First-principles data

Task: estimate the PBEsol on rescaled RPBE geometries result for the N interstitial (N_{i}) in cobalt in P63/mmc (FM, p_NH3 = p_H2 = 1 bar, compound phases excluded) (remark: the same calculation in RPBE missed its lab check on heats of solution).
Answer: log10 of the nitrogen solubility (atoms per host atom) at 100 °C -12.6, log10 of the nitrogen solubility (atoms per host atom) at 400 °C -6.4 and log10 of the nitrogen solubility (atoms per host atom) at 800 °C -3.4